| formula | space group | case | theory | result |
|---|---|---|---|---|
| Si2N2O | Cmc21 | B on Si's site next to P on Si's site, charge 0, C1 symmetry | RPBE at r2SCAN's lattice | bond length P-O (at the defect) 1.494 Å; mean distance from B to 3 N neighbours (for the defect's B) 1.495 Å |
| HfSiO4 | I41/amd | P on Si's site next to a vacancy of O, charge -3, C1 symmetry | r2SCAN meta-GGA | bond length P-O (at the defect) 1.707 Å; net spin moment 0 μB |